First-principles data

When TiF4 + GeH2 → Ti(GeH2F)F3 (insertion, gas phase) is calculated with ωB97X-D3(BJ) (remark: the bond is only partly broken in the product), the partial charge on the product's titanium atom (Hirshfeld scheme) is 0.62 e and the partial charge on the product's germanium atom (Hirshfeld scheme) is 0.30 e.